crystal & space group & functional & bulk modulus [GPa] \\
\hline
CsRbPa2Te6 & Fm-3m & r2SCAN+rVV10 & 44 \\
orthorhombic B4MoY & Pbam & r2SCAN+rVV10 & 224 \\
tetragonal B2FeOs4Sc2W & P4/mbm & r²SCAN & 266 \\
tetragonal AsF5 & I4/m & r2SCAN+rVV10 & 28 \\
Sr3MnAsF5 & P63mc & r2SCAN+U & 64 \\
rhombohedral BrGdI & R3m & r2SCAN+rVV10 & 23 \\
Fe4Ga2O9 & C2/m & r²SCAN & 168 \\
triclinic AlS6Ti3 & P-1 & r²SCAN & 73 \\
MgBeTe2 & I-42d & r2SCAN+rVV10 & 48 \\
tetragonal BiPt2Y5 & I4/mcm & r²SCAN & 68 \\
monoclinic Ni3Pd13Te2 & C2/m & PBEsol & 184 \\
orthorhombic AlAs3Ca3 & Pnma & r²SCAN & 50 \\